crystal	system	theory	remark	result
an isolated pair of neutral Sb and Pt atoms	lowest electronic state found, classical scattering by the repulsive part of the potential, by centre-of-mass energy	scalar-relativistic CCSD(T)	not checked against measurements	diffusion cross-section Q⁽¹⁾ at E = 100 eV 5.71 Å²; diffusion cross-section Q⁽¹⁾ at E = 300 eV 3.81 Å²
an isolated pair of neutral Br and Os atoms	lowest electronic state found, classical scattering by the repulsive part of the potential, by centre-of-mass energy	scalar-relativistic PBE0	not checked against measurements	diffusion cross-section Q⁽¹⁾ at E = 100 eV 4.84 Å²; diffusion cross-section Q⁽¹⁾ at E = 300 eV 3.17 Å²; diffusion cross-section Q⁽¹⁾ at E = 1000 eV 1.80 Å²; diffusion cross-section Q⁽¹⁾ at E = 3000 eV 0.997 Å²